[Boltzmann transport with scattering in proportion to the density of states (r²SCAN's bands fitted to HSE06's, with spin-orbit coupling)] K₂TlSb (space group Fm3̄m, No. 225), temperature: 300, bands: hse06, doping: 19: Seebeck coefficient α at 300 K for 10¹⁹ cm⁻³ electron doping with relaxation time τ ∝ 1/DOS = -119 μV K⁻¹, p-type Seebeck coefficient S (10¹⁹ cm⁻³, 300 K, DOS-proportional scattering) = 378 μV K⁻¹
[Boltzmann transport with scattering in proportion to the density of states (r²SCAN's bands fitted to HSE06's, with spin-orbit coupling)] Mg2Ni3O8 (space group P63mc), temperature: 300, bands: hse06, doping: 19: Seebeck coefficient α at 300 K for 10¹⁹ cm⁻³ electron doping with relaxation time τ ∝ 1/DOS = -351 μV K⁻¹, p-type Seebeck coefficient S (10¹⁹ cm⁻³, 300 K, DOS-proportional scattering) = 448 μV K⁻¹
[Boltzmann transport with scattering in proportion to the density of states (r²SCAN's bands fitted to HSE06's, with spin-orbit coupling)] K4CdGa12Sb6P4 (space group I-43m), temperature: 300, bands: hse06, doping: 19: Seebeck coefficient α at 300 K for 10¹⁹ cm⁻³ electron doping with relaxation time τ ∝ 1/DOS = -232 μV K⁻¹, p-type Seebeck coefficient S (10¹⁹ cm⁻³, 300 K, DOS-proportional scattering) = 306 μV K⁻¹